{"formula": "Ir(CH2CHCH2)3 on the (111) surface of iridium precovered with 5.0 CH3C species per nm²", "case": "lateral cell area: 1.61 nm²", "xc": "rev-vdW-DF2", "shortest C–Ir bond length between adsorbate and surface [Å]": 2.15, "longest intra-adsorbate Ir-C bond length [Å]": 2.23, "longest C-C bond length in the adsorbate [Å]": 1.49, "C–H bond length in the adsorbate [Å]": 1.16}